Computed values

AgInAsCl in P3m1 (-2% biaxial strain in the (0001) plane) was studied in r2SCAN meta-GGA, where its strain energy equals 5.945 meV/atom and its average in-plane stress (tensile positive) equals -1.721 GPa.
Ruddlesden-Popper Sr2TiO4 (-2% biaxial strain in the (110) plane) was studied in DFT (PBE), where its strain energy equals 9.795 meV/atom and its average in-plane stress (tensile positive) equals -5.616 GPa.
zinc-blende CdS in F-43m (-1.5% biaxial strain in the (001) plane, other dimensions held) was studied in PET-OMat-S (machine-learned potential), where its strain energy equals 4.334 meV/atom and its average in-plane stress (tensile positive) equals -1.829 GPa.
Within DFT (PBE), orthorhombic ordered Sc2FeIn0.5Al0.5 in #47 (+2.4% biaxial strain in the (010) plane, other dimensions held) is found to have a strain energy of 12.79 meV/atom and an average in-plane stress (tensile positive) of 4.542 GPa.
monoclinic CoNi2Cu in #12 (+2% biaxial strain in the (001) plane, other dimensions held) was studied in EAM (force field), where its strain energy equals 9.928 meV/atom and its average in-plane stress (tensile positive) equals 6.615 GPa.
Within PET-MAD-S 1.6 (machine-learned potential), monoclinic ordered Hf0.5Zr0.5Si0.5Ge0.5 in #6 (-2% biaxial strain in the (001) plane) is found to have a strain energy of 10.59 meV/atom and an average in-plane stress (tensile positive) of -4.836 GPa.
Within DFT (PBEsol), orthorhombic AgCu2Sn in #31 (+0.5% biaxial strain in the (001) plane) (remark: doubtful) is found to have a strain energy of 0.313 meV/atom.
Within PET-OMat-S (machine-learned potential), tetragonal CsPbBr2I in #123 (+1.6% biaxial strain in the (100) plane) is found to have a strain energy of 2.989 meV/atom and an average in-plane stress (tensile positive) of 0.622 GPa.
rhombohedral BiRu2AsO6 in #146 (+1% biaxial strain in the (0001) plane, other dimensions held) was studied in DFT (PBEsol), where its strain energy equals 2.694 meV/atom and its average in-plane stress (tensile positive) equals 4.076 GPa.
Within PBE+D3, hexagonal CsBa2PI2 in #187 (+2.25% shear strain between [0001] and [11-20]) is found to have a strain energy of 0.793 meV/atom and a shearing stress (τ) of 0.251 GPa.
tetragonal PbSiGe2 in #115 (+1% uniaxial strain along [110], other dimensions held) was studied in DFT (PBEsol), where its strain energy equals 0.704 meV/atom and its uniaxial stress σ (positive in tension) equals 0.841 GPa.
Within DFT (PBE), tetragonal Ba2SbI in #123 (+2.4% biaxial strain in the (001) plane, other dimensions held) is found to have a strain energy of 8.697 meV/atom and an average in-plane stress (tensile positive) of 1.224 GPa.
Within DFT (PBE), monoclinic ordered Ge1.5Si1.5N4 in #5 (-1% uniaxial strain along [100]) is found to have a strain energy of 1.126 meV/atom and a uniaxial stress σ (positive in tension) of -3.256 GPa.
Within r2SCAN+D3(BJ), monoclinic SnCl4 in #13 (+1.6% biaxial strain in the (001) plane) is found to have a strain energy of 0.456 meV/atom and an average in-plane stress (tensile positive) of 0.346 GPa.
monoclinic Co6Pd in #12 (+2.4% biaxial strain in the (001) plane, other dimensions held) was studied in MEAM (force field), where its strain energy equals 20.96 meV/atom and its average in-plane stress (tensile positive) equals 11.20 GPa.
Within DFT (PBEsol), SrTiO3 in Imma (-0.5% uniaxial strain along [100]) is found to have a strain energy of 0.324 meV/atom and a uniaxial stress σ (positive in tension) of -1.397 GPa.
La3NbO7 in Cmcm (-3.6% biaxial strain in the (001) plane) was studied in r2SCAN meta-GGA, where its strain energy equals 33.72 meV/atom and its average in-plane stress (tensile positive) equals -10.21 GPa.
tetragonal TiTaNbCo9 in #99 (+2% biaxial strain in the (001) plane, other dimensions held) was studied in PET-OMat-S (machine-learned potential), where its strain energy equals 12.40 meV/atom and its average in-plane stress (tensile positive) equals 7.710 GPa.
Within DFT (PBE), rocksalt SnAs (+3.6% shear strain between [110] and [001]) (remark: doubtful: the k-mesh, or the interpolation on it, may be too coarse) is found to have a strain energy of 2.726 meV/atom and a shearing stress (τ) of 0.944 GPa.
Within PET-OMAD-S (machine-learned potential), RuVO4 in Cmmm (+1.5% biaxial strain in the (001) plane) is found to have a strain energy of 6.531 meV/atom and an average in-plane stress (tensile positive) of 6.802 GPa.
Within MACE-MPA-0 (machine-learned potential), tetragonal Na2MnCoAs2 in #115 (+1.6% biaxial strain in the (110) plane, other dimensions held) is found to have a strain energy of 1.986 meV/atom and an average in-plane stress (tensile positive) of 0.996 GPa.
Within PET-MAD-S 1.6 (machine-learned potential), tetragonal RuPdZnPb in #99 (+1.6% biaxial strain in the (001) plane) is found to have a strain energy of 5.637 meV/atom and an average in-plane stress (tensile positive) of 3.486 GPa.
Al2PAs in R3m (+0.5% biaxial strain in the (0001) plane) was studied in r2SCAN meta-GGA, where its strain energy equals 0.612 meV/atom and its average in-plane stress (tensile positive) equals 0.932 GPa.
Within DFT (PBE), monoclinic ordered In0.5Al0.5As0.5Sb0.25P0.25 in #6 (+2% biaxial strain in the (100) plane, other dimensions held) is found to have a strain energy of 8.034 meV/atom and an average in-plane stress (tensile positive) of 2.280 GPa.
rhombohedral ordered GaP0.25As0.75 in #160 (+0.5% biaxial strain in the (0001) plane) was studied in GFN1-xTB (tight binding), where its strain energy equals 0.469 meV/atom and its average in-plane stress (tensile positive) equals 0.624 GPa.
Within rigid-ion Morse (force field), tetragonal SrCaTiSnO6 in #82 (-0.5% biaxial strain in the (100) plane) is found to have a strain energy of 0.633 meV/atom and an average in-plane stress (tensile positive) of -1.662 GPa.
orthorhombic ScTaO4 in #30 (+1.6% uniaxial strain along [001]) was studied in DFT (PBE), where its strain energy equals 1.571 meV/atom and its uniaxial stress σ (positive in tension) equals 2.627 GPa.
α-Ga2O3 in #167 (+1% biaxial strain in the (0001) plane) was studied in PET-OMat-S (machine-learned potential), where its strain energy equals 2.599 meV/atom and its average in-plane stress (tensile positive) equals 4.065 GPa.
Within CHGNet 0.3.0+D3(BJ) (machine-learned potential), Al4SbAs3 in P-43m (+3% uniaxial strain along [001], other dimensions held) is found to have a strain energy of 3.553 meV/atom and a uniaxial stress σ (positive in tension) of 1.544 GPa.
Mg3SbBi in P3m1 (-0.8% biaxial strain in the (0001) plane) was studied in r2SCAN meta-GGA, where its strain energy equals 1.128 meV/atom and its average in-plane stress (tensile positive) equals -0.854 GPa.
24R-SiC in R3m (+1.5% biaxial strain in the (0001) plane) was studied in DFT (PBEsol), where its strain energy equals 8.289 meV/atom and its average in-plane stress (tensile positive) equals 8.385 GPa.
trigonal ordered Cd0.25Zn0.75Te in #156 (+0.5% uniaxial strain along [0001]) was studied in Stillinger-Weber (force field), where its strain energy equals 0.135 meV/atom and its uniaxial stress σ (positive in tension) equals 0.295 GPa.